Simulation summary

Crystal  Case  Functional  Remark  Principal ⁶⁹Ga hyperfine value (smallest in size) [MHz]  Principal ⁶⁹Ga hyperfine value (middle in size) [MHz]  Principal ⁶⁹Ga hyperfine value (largest in size) [MHz]
wurtzite gallium mononitride  magnesium incorporated on the gallium sublattice neighboring magnesium incorporated on the gallium sublattice, charge -1, spin 1/2, about Cs symmetry, nucleus: Ga with 4 N at 1.91 to 1.96 Å, 3.7 Å from the atom with the most spin, mean of 2 alike  HSE06  the isotropic part lacks core polarization  -6.41  -7.30  -7.43